{"formula": "monoclinic Mg₃Ag₄Ga₄", "sg": "C2/m, no. 12", "xc": "r²SCAN", "elastic stiffness C44 [GPa]": 16.3, "elastic stiffness C55 [GPa]": 13.1, "elastic stiffness C66 [GPa]": 37.9, "elastic stiffness C15 [GPa]": 7.8, "elastic stiffness C25 [GPa]": 2.7, "elastic stiffness C35 [GPa]": -4.5}